Q: What does BLYP give for rhombohedral Pd3AuSn6 (space group R-3m)?
A: The N(E) within ~0.2 eV of E_F is 0.334 states/eV per atom.

Task: estimate the vdW-DF3-opt1 result for tetragonal FeAlGe (space group P42/mmc).
Answer: calculated energy gap 0.00 eV

Task: estimate the CHGNet 0.3.0 (machine-learned potential) result for orthorhombic TaMoAuAl5 (space group Pmm2) (remark: doubtful: it relaxed to a cell whose proportions differ from the given one's by over 8%).
Answer: atomic volume 15.8 Å³ per atom

Task: estimate the DFT-r2SCAN result for tetragonal Ca4Cu8GaGeAs6 (space group I-42m).
Answer: ΔH_f -0.57 eV per atom

Task: estimate the r2SCANh result for rhombohedral Cd3ZnSTe3 (space group R3m).
Answer: photon energy at which the absorption coefficient reaches 10 μm⁻¹ 3.016 eV, reflectance at 589 nm 22.26 %, RI at 589 nm 2.777, extinction coefficient at 589 nm 0.153, RI at 193 nm 1.817 and extinction coefficient at 193 nm 1.974

Task: estimate the HSE06+D3(BJ) result for triclinic C18H10Te4 (space group P-1).
Answer: ΔH_f 0.22 eV per atom

Task: estimate the DFT-r2SCAN result for V2Re2C3 (space group C2/m).
Answer: ΔH_f -0.18 eV per atom

Q: What does MS0 give for tetragonal AlSe (space group I4/mmm)?
A: The ΔH_f is -0.62 eV per atom.

When unstrained CuSbS2 (Pnma) is measured, the smallest direct gap is 1.6 eV (300 K, optical absorption).
Q: What does DFT-HSE06 give for chalcostibite CuSbS2 (space group Pnma) (uniaxial ε_[010] = -3.6%, ε_⊥ = 0)?
A: The calculated minimum direct band gap is 2.044 eV, the elastic strain energy is 9.531 meV/atom and the longitudinal stress in uniaxial tension (+) or compression (−) is -4.086 GPa.

Q: What does PET-OMat-S (machine-learned potential) give for monoclinic LaInSe2 (space group Pm)?
A: The θ_D from elastic constants is 238.3 K.

Task: estimate the DFT-PBEsol result for tetragonal MgBeSi2P4 (space group I-4).
Answer: ΔH_f -0.35 eV per atom

Task: estimate the DFT-r2SCAN result for trigonal GaAl3P3As (space group P3m1).
Answer: θ_D from elastic constants 477.8 K

Task: estimate the DFT (LDA) result for tetragonal Co4Al3Si (space group P4/mmm).
Answer: polycrystalline shear wave velocity 3.695 km s⁻¹ and θ_D from elastic constants 558.5 K

Q: What does DFT-r2SCAN give for Ba6MoWO12 (space group R-3) (+2% biaxial strain in the (10-10) plane)?
A: The atomic volume is 18.8 Å³ per atom.

Task: estimate the DFT-PBEsol result for tetragonal Co3Ni (space group I4/mmm) (-1% strain applied along the [110] axis).
Answer: N(E) within ~0.2 eV of E_F 1.023 states/eV per atom, degree of spin polarisation around E_F -71.48 %, largest local magnetic moment (spin contribution) 1.697 μ_B, elastic strain energy 1.271 meV/atom and longitudinal stress in uniaxial tension (+) or compression (−) -3.492 GPa

Q: What does DFT-PBEsol give for tetragonal MnFe5Al6 (space group P4/mmm) (under +1.12% shear between [110] and [001])?
A: The average nearest-neighbor distance is 2.459 Å, the shortest Al–neighbor distance in the first coordination shell is 2.436 Å and the maximum first-shell bond length around aluminum is 2.856 Å.